| compound | symmetry | case | functional | result |
|---|---|---|---|---|
| LaRu2Si2 | I4/mmm | neutral point defect V_Ru, 25-atom supercell | DFT (PBEsol) | density of states within about 0.4 eV of the Fermi level 0.557 states/eV per atom |
| WMoSi4 | C2/m | - | PET-OMAD-S (machine-learned potential) | shear modulus (Hill average) 163.2 GPa; Young's modulus (Hill average) 388.0 GPa; Poisson's ratio (Hill average) 0.189; longitudinal speed of sound in a polycrystal 7.227 km/s; transverse speed of sound in a polycrystal 4.476 km/s; elastic Debye temperature 619.8 K |
| MgBi2O6 | Pmn2_1 | - | DFT (PBEsol) | volume 13.4 Å³ per atom |
| WGeSi | I4mm | - | DFT (PBE) | volume 14.6 Å³ per atom |